Simulation summary

When monoclinic BaHf$_6$N$_8$ (P2/c) is calculated with r2SCAN+rVV10, the total magnetic moment per atom is 0.00 μB per atom. We ran PBEsol on cubic LiCaCuAl (F$\bar{4}$3m) and found that its total magnetic moment per atom is 0.00 μB per atom. When orthorhombic Pt$_2$SiP$_2$Se (Pca2$_1$) is calculated with r2SCAN+rVV10, the total magnetic moment per atom is 0.00 μB per atom. When rhombohedral Ti$_3$W$_4$C$_7$ (R$\bar{3}$m) is calculated with r2SCAN, the total magnetic moment per atom is 0.00 μB per atom. When tetragonal Zr$_2$Si$_2$AsS (P4/nmm) is calculated with r2SCAN, the total magnetic moment per atom is 0.00 μB per atom. We ran r2SCAN on Mg32TeSe25S6 (R3m) and found that its total magnetic moment per atom is 0.00 μB per atom. When orthorhombic CaInB$_3$O$_7$ (Cmme) is calculated with HSE06, the total magnetic moment per atom is 0.00 μB per atom. We ran r2SCAN on cubic Ag$_4$(SO$_4$)Te (P2$_1$3) and found that its total magnetic moment per atom is 0.00 μB per atom. When Ba7Fe8PdAs16O44 (Pm) is calculated with r2SCAN+U, the total magnetic moment per atom is 0.00 μB per atom. When monoclinic Hf$_2$Ti$_4$N$_5$ (C2/m) is calculated with r2SCAN, the total magnetic moment per atom is 0.00 μB per atom. We ran r2SCAN on hexagonal Zr$_5$Sb$_3$O (P6$_3$/mcm) and found that its total magnetic moment per atom is 0.00 μB per atom. We ran r2SCAN on orthorhombic BaYScO$_4$ (Pnma) and found that its total magnetic moment per atom is 0.00 μB per atom. When tetragonal CdSiTe$_3$ (P4$_2$/mnm) is calculated with r2SCAN+rVV10, the total magnetic moment per atom is 0.00 μB per atom. When SrCu2SiSe4 (P21212) is calculated with r2SCANh, the total magnetic moment per atom is 0.00 μB per atom. We ran r2SCAN on orthorhombic ZnIn$_2$SiN$_4$ (Pna2$_1$) and found that its total magnetic moment per atom is 0.00 μB per atom. We ran r2SCAN on tetragonal CaPtAs (I4$_1$md) and found that its total magnetic moment per atom is 0.00 μB per atom. We ran r2SCAN on orthorhombic PrTh$_3$Al$_8$ (Pmmn) (remark: 4f moments left out) and found that its total magnetic moment per atom is 0.02 μB per atom. We ran r2SCAN on trigonal AgSbTeO$_6$ (P312) and found that its total magnetic moment per atom is 0.00 μB per atom. We ran rev-vdW-DF2 on Sm3Ru2In (Cmcm) (remark: 4f moments left out) and found that its total magnetic moment per atom is 0.00 μB per atom. When W2AlB2 (P4/mbm) is calculated with r2SCAN, the total magnetic moment per atom is 0.00 μB per atom. We ran HSE06 on monoclinic MgZn$_8$GeF$_{20}$ (Cm) and found that its total magnetic moment per atom is 0.00 μB per atom. We ran r2SCAN on orthorhombic Co$_5$Ni$_3$Pt$_7$ (Cmmm) and found that its total magnetic moment per atom is 1.06 μB per atom. We ran r2SCAN+rVV10 on rhombohedral Sr$_2$CaCd$_2$As$_2$Se$_2$ (R$\bar{3}$m) and found that its total magnetic moment per atom is 0.00 μB per atom. When tetragonal CuAlSnS$_4$ (I$\bar{4}$) is calculated with r2SCAN, the total magnetic moment per atom is 0.00 μB per atom. We ran r2SCAN on hexagonal Al$_8$NbMo$_3$N$_{16}$H$_8$ (P6$_3$/mmc) and found that its total magnetic moment per atom is 0.00 μB per atom. We ran r2SCAN+rVV10 on tetragonal CdBe$_4$Te$_5$ (I$\bar{4}$) and found that its total magnetic moment per atom is 0.00 μB per atom. We ran HSE06+D3 on tetragonal Cd$_2$SnS$_4$ (I$\bar{4}$2m) and found that its total magnetic moment per atom is 0.00 μB per atom. When Sr4ThB10C10 (P4/m) is calculated with PBEsol, the total magnetic moment per atom is 0.00 μB per atom. When trigonal BiMgSbO$_6$ (P321) is calculated with r2SCAN+rVV10, the total magnetic moment per atom is 0.00 μB per atom. We ran r2SCAN on trigonal AgScZr$_2$Te$_6$ (P312) and found that its total magnetic moment per atom is 0.00 μB per atom. We ran r2SCAN on hexagonal RuOF$_2$ (P6/mmm) and found that its total magnetic moment per atom is 0.00 μB per atom. We ran r2SCAN on hexagonal Ba$_3$Ca$_4$H$_{12}$Br$_2$ (P$\bar{6}$) and found that its total magnetic moment per atom is 0.00 μB per atom.